Simulation summary

With r2SCAN with HSE06's shift, we obtain for a-TaSiOx (Ta:Si = 62:38) (remark: a learned potential made the glass) a calculated band gap energy by the Tauc method of 4.90 eV and an optical constant n at 633 nm of 1.867.
Calculations on a-Al-Zr-O-N (cation ratio Al:Zr = 82:18, N/(N+O) = 0.33) with r2SCAN with HSE06's shift (remark: a learned potential made the glass) yield a calculated band gap energy by the Tauc method of 4.10 eV and an optical constant n at 633 nm of 1.970.
With r2SCAN with HSE06's shift, we obtain for amorphous tantalum hafnium oxide (Hf/(Ta+Hf) = 0.19) (remark: a learned potential made the glass) a calculated band gap energy by the Tauc method of 4.77 eV and an optical constant n at 633 nm of 2.088.
Calculations on amorphous silicon germanium oxide (Ge/(Si+Ge) = 0.36) with r2SCAN with HSE06's shift (remark: a learned potential made the glass) yield a calculated band gap energy by the Tauc method of 5.83 eV and an optical constant n at 633 nm of 1.523.
With r2SCAN with HSE06's shift, we obtain for a-Hf-Al-O-N (cation ratio Hf:Al = 93:7, N/(N+O) = 0.05) (remark: a learned potential made the glass) a calculated band gap energy by the Tauc method of 4.78 eV and an optical constant n at 633 nm of 2.118.
Calculations on a-Ge–Si–As–Se (17 at.% Ge, 15 at.% Si, 8 at.% As and 60 at.% Se) with r2SCAN with HSE06's shift (remark: a learned potential made the glass; this method failed a lab check: Tauc gap, between like materials) yield a calculated band gap energy by the Tauc method of 1.78 eV.
Calculations on a-HfSiAlOx (Hf:Si:Al = 56:23:21) with r2SCAN with HSE06's shift (remark: a learned potential made the glass) yield a calculated band gap energy by the Tauc method of 5.76 eV and an optical constant n at 633 nm of 1.896.
With r2SCAN with HSE06's shift, we obtain for a-GeAsTe (atomic ratio Ge:As:Te = 30:10:60) (remark: a learned potential made the glass; this method failed a lab check: Tauc gap, between like materials) a calculated band gap energy by the Tauc method of 0.578 eV.
Calculations on amorphous Ge22In17Te61 with r2SCAN with HSE06's shift (remark: a learned potential made the glass; this method failed a lab check: Tauc gap, between like materials) yield a calculated band gap energy by the Tauc method of 0.533 eV.
Calculations on a-AlSrOx (Al:Sr = 75:25) with r2SCAN with HSE06's shift (remark: a learned potential made the glass) yield a calculated band gap energy by the Tauc method of 5.34 eV and an optical constant n at 633 nm of 1.668.
With r2SCAN with HSE06's shift, we obtain for amorphous tantalum hafnium scandium oxide (Hf/(Ta+Hf+Sc) = 0.13, Sc/(Ta+Hf+Sc) = 0.07) (remark: a learned potential made the glass) a calculated band gap energy by the Tauc method of 4.69 eV and an optical constant n at 633 nm of 2.095.
With r2SCAN with HSE06's shift, we obtain for a-Hf-Si-O-N (cation ratio Hf:Si = 92:8, N/(N+O) = 0.12) (remark: a learned potential made the glass) a calculated band gap energy by the Tauc method of 4.31 eV and an optical constant n at 633 nm of 2.154.
With r2SCAN with HSE06's shift, we obtain for a-TaTiAlSiOx (Ta:Ti:Al:Si = 32:31:27:10) (remark: a learned potential made the glass) a calculated band gap energy by the Tauc method of 4.26 eV and an optical constant n at 633 nm of 2.027.
Calculations on amorphous lanthanum hafnium oxide (Hf/(La+Hf) = 0.08) with r2SCAN with HSE06's shift (remark: a learned potential made the glass) yield a calculated band gap energy by the Tauc method of 4.88 eV and an optical constant n at 633 nm of 2.094.
With r2SCAN with HSE06's shift, we obtain for a-InMgWOx (In:Mg:W = 69:26:5) (remark: a learned potential made the glass) a calculated band gap energy by the Tauc method of 2.74 eV and an optical constant n at 633 nm of 2.065.
Calculations on a-Ba-Al-Si-B-O-N (cation ratio Ba:Al:Si:B = 39:33:18:10, N/(N+O) = 0.34) with r2SCAN with HSE06's shift (remark: a learned potential made the glass) yield a calculated band gap energy by the Tauc method of 3.86 eV and an optical constant n at 633 nm of 1.840.
Calculations on amorphous Si65B18Al17 oxide with r2SCAN with HSE06's shift (remark: a learned potential made the glass) yield a calculated band gap energy by the Tauc method of 7.24 eV and an optical constant n at 633 nm of 1.479.
Calculations on amorphous Si73Al27 oxynitride with 64% N with r2SCAN with HSE06's shift (remark: a learned potential made the glass) yield a calculated band gap energy by the Tauc method of 5.04 eV and an optical constant n at 633 nm of 1.889.
With r2SCAN with HSE06's shift, we obtain for a-Hf-Al-O-N (cation ratio Hf:Al = 73:27, N/(N+O) = 0.17) (remark: a learned potential made the glass) a calculated band gap energy by the Tauc method of 4.31 eV and an optical constant n at 633 nm of 2.140.
Calculations on amorphous Si62Ca29Ti9 oxide with r2SCAN with HSE06's shift (remark: a learned potential made the glass) yield a calculated band gap energy by the Tauc method of 4.67 eV and an optical constant n at 633 nm of 1.661.
With r2SCAN with HSE06's shift, we obtain for amorphous Al73Si27 oxide (remark: a learned potential made the glass) a calculated band gap energy by the Tauc method of 5.89 eV and an optical constant n at 633 nm of 1.625.
Calculations on amorphous Si42Ti25Al23B10 oxide with r2SCAN with HSE06's shift (remark: a learned potential made the glass) yield a calculated band gap energy by the Tauc method of 4.52 eV and an optical constant n at 633 nm of 1.684.
Calculations on a-Ge–Te–S (19 at.% Ge, 42 at.% Te and 39 at.% S) with r2SCAN with HSE06's shift (remark: a learned potential made the glass; this method failed a lab check: Tauc gap, between like materials) yield a calculated band gap energy by the Tauc method of 0.844 eV.
With r2SCAN with HSE06's shift, we obtain for amorphous zirconium strontium oxide (Sr/(Zr+Sr) = 0.1) (remark: a learned potential made the glass) a calculated band gap energy by the Tauc method of 5.21 eV and an optical constant n at 633 nm of 2.138.